DFT results

ScHf₂N₂ [Immm]
functional: r²SCAN
electronic density of states near the Fermi level (within about 0.2 eV): 0.460 states/eV per atom
orientationally averaged unscreened plasma frequency: 4.394 eV
⟨ρλ⟩ (orientational average): 13.43 10⁻¹⁶ Ω m²

gamma''-NbNi3 [I4/mmm], +2% uniaxial strain along [001], other dimensions held
functional: MS-PBEl
electronic density of states near the Fermi level (within about 0.2 eV): 0.424 states/eV per atom
average electron speed at the Fermi level: 4.027 10⁵ m/s
strain-induced change in total energy: 5.007 meV atom⁻¹
stress along the uniaxial loading direction (positive for tension): 6.653 GPa

HfSnS₂Te₂ [P3m1], +3% [11-20] uniaxial strain
functional: HSE06+D3(BJ)
electronic density of states near the Fermi level (within about 0.2 eV): 0.096 states/eV per atom
strain-induced change in total energy: 4.900 meV atom⁻¹
stress along the uniaxial loading direction (positive for tension): 2.346 GPa

FeSi2 [P4/mmm]
functional: vdW-DF3-opt1
electronic density of states near the Fermi level (within about 0.2 eV): 0.403 states/eV per atom
average electron speed at the Fermi level: 2.329 10⁵ m/s

Heusler NbNi₂Ga
functional: WC
electronic density of states near the Fermi level (within about 0.2 eV): 0.606 states/eV per atom
average electron speed at the Fermi level: 3.244 10⁵ m/s

CrB-type NiB, +3% shear deformation between [010] and [100]
functional: HSE
electronic density of states near the Fermi level (within about 0.2 eV): 0.191 states/eV per atom
average electron speed at the Fermi level: 6.690 10⁵ m/s
strain-induced change in total energy: 3.234 meV atom⁻¹
τ: 4.367 GPa

Al2In [Pmmn], on the lattice of Mg2In
functional: GGA-PBEsol
electronic density of states near the Fermi level (within about 0.2 eV): 0.493 states/eV per atom
orientationally averaged unscreened plasma frequency: 9.745 eV
⟨ρλ⟩ (orientational average): 6.879 10⁻¹⁶ Ω m²

YCuGa₅ [P4/mmm]
functional: r²SCAN
electronic density of states near the Fermi level (within about 0.2 eV): 0.356 states/eV per atom

SrNiAuCd [R3m], +3% biaxial strain in the (11-20) plane
functional: GGA-PBEsol
electronic density of states near the Fermi level (within about 0.2 eV): 0.476 states/eV per atom
average electron speed at the Fermi level: 5.252 10⁵ m/s
average in-plane stress (tensile positive): 1.971 GPa

Mo₂TiS₃Se₃ [R3]
functional: DFT-LDA
electronic density of states near the Fermi level (within about 0.2 eV): 0.461 states/eV per atom

SrSn₂Bi [P4/mmm]
functional: vdW-DF3-opt1
electronic density of states near the Fermi level (within about 0.2 eV): 0.580 states/eV per atom

Mo2N [R-3m], at 8 GPa
functional: HSE
electronic density of states near the Fermi level (within about 0.2 eV): 0.381 states/eV per atom
average electron speed at the Fermi level: 5.079 10⁵ m/s

BaRuFeS6 [P-6m2]
functional: DFT-LDA
electronic density of states near the Fermi level (within about 0.2 eV): 0.369 states/eV per atom

Sc₄As₃Se [Pm-3m]
functional: GGA-PBEsol
electronic density of states near the Fermi level (within about 0.2 eV): 0.228 states/eV per atom
GH: 60.13 GPa
Young's modulus E in the Hill approximation: 148.7 GPa
elastic stiffness c11: 216.5 GPa
elastic stiffness c12: 32.79 GPa
elastic stiffness c44: 44.99 GPa

TiNi₂ [Cmcm], +1% [010] uniaxial strain
functional: vdW-DF3-opt2
remark: doubtful: the average over energy may be far from the value at the Fermi level itself, and can even change the other way
electronic density of states near the Fermi level (within about 0.2 eV): 0.889 states/eV per atom

NiCu₂ [P-3m1], +0.75% [11-20] uniaxial strain
functional: r²SCAN
electronic density of states near the Fermi level (within about 0.2 eV): 0.569 states/eV per atom
average electron speed at the Fermi level: 4.983 10⁵ m/s
strain-induced change in total energy: 0.442 meV atom⁻¹
stress along the uniaxial loading direction (positive for tension): 1.586 GPa

TiTaSb [I4/mmm], +3.6% shear strain between [001] and [110]
functional: r²SCAN
electronic density of states near the Fermi level (within about 0.2 eV): 0.573 states/eV per atom
strain-induced change in total energy: 3.176 meV atom⁻¹
τ: 1.463 GPa

Hf₂VNbN₄ [P3m1], at the lattice parameters of Hf₂TaNbN₄
functional: AM05
electronic density of states near the Fermi level (within about 0.2 eV): 0.401 states/eV per atom

SrMg2Cu [R3m], on the lattice of SrMg2Pt
functional: r²SCAN+SOC
electronic density of states near the Fermi level (within about 0.2 eV): 0.627 states/eV per atom
average electron speed at the Fermi level: 5.736 10⁵ m/s

ScSnO₂ [R-3m], at the lattice parameters of InSnO₂
functional: GGA-PBEsol
electronic density of states near the Fermi level (within about 0.2 eV): 0.115 states/eV per atom
orientationally averaged unscreened plasma frequency: 5.380 eV
ωp (basal plane): 6.529 eV
Drude plasma frequency for light polarized along c: 1.253 eV
⟨ρλ⟩ (orientational average): 20.54 10⁻¹⁶ Ω m²
(ρλ)_ab: 13.95 10⁻¹⁶ Ω m²

Ti2RhAl3 [P3m1]
functional: rSCAN
electronic density of states near the Fermi level (within about 0.2 eV): 0.538 states/eV per atom

Nb₂Cr₃Mo [R-3m], ε_biax = +0.5% in the (0001) plane
functional: MN15-L
electronic density of states near the Fermi level (within about 0.2 eV): 1.154 states/eV per atom

HfZrSe₂Te₂ [Cm]
functional: optPBE-vdW
electronic density of states near the Fermi level (within about 0.2 eV): 0.190 states/eV per atom

corundum-type V₂O₃ [R-3c]
functional: SOGGA11
electronic density of states near the Fermi level (within about 0.2 eV): 0.660 states/eV per atom
spin polarisation in the vicinity of the Fermi level: 59.26 %
max. atomic spin moment ms: 1.062 μB
expt.: ordered moment = 1.2 μB (for V)

ScSnTe [P4/nmm], -0.5% biaxial strain in the (001) plane
functional: GGA-PBEsol
electronic density of states near the Fermi level (within about 0.2 eV): 0.490 states/eV per atom
strain-induced change in total energy: 0.557 meV atom⁻¹
average in-plane stress (tensile positive): -0.823 GPa

LaRuBN [P4/nmm]
functional: HSE
electronic density of states near the Fermi level (within about 0.2 eV): 0.327 states/eV per atom

La₄N₃ [Pm-3m]
functional: GGA-PBEsol
electronic density of states near the Fermi level (within about 0.2 eV): 0.374 states/eV per atom
GH: 60.15 GPa
Young's modulus E in the Hill approximation: 152.2 GPa
elastic stiffness c11: 206.5 GPa
elastic stiffness c12: 58.84 GPa
elastic stiffness c44: 52.43 GPa

TaTiN₂ [Pmn2₁], at the lattice parameters of TaWN₂
functional: LAK
electronic density of states near the Fermi level (within about 0.2 eV): 0.547 states/eV per atom

MoRu [Pmmn]
functional: GGA-PBEsol
electronic density of states near the Fermi level (within about 0.2 eV): 0.978 states/eV per atom
average electron speed at the Fermi level: 4.133 10⁵ m/s
GH: 118.0 GPa
Young's modulus E in the Hill approximation: 312.4 GPa
ν_VRH: 0.324
aggregate compressional wave velocity VP: 6.315 km s⁻¹

TiTaNb₂ [F-43m], at the lattice parameters of TiTaW₂
functional: vdW-DF3-opt2
electronic density of states near the Fermi level (within about 0.2 eV): 1.663 states/eV per atom
average electron speed at the Fermi level: 4.414 10⁵ m/s

HgCu₄ [I4/m]
functional: HSE
electronic density of states near the Fermi level (within about 0.2 eV): 0.228 states/eV per atom

TiCuAl₅ [P4/mmm]
functional: HSE
electronic density of states near the Fermi level (within about 0.2 eV): 0.449 states/eV per atom
GH: 46.51 GPa
Young's modulus E in the Hill approximation: 121.0 GPa
elastic stiffness c11: 160.2 GPa
elastic stiffness c12: 40.70 GPa
elastic stiffness c13: 89.27 GPa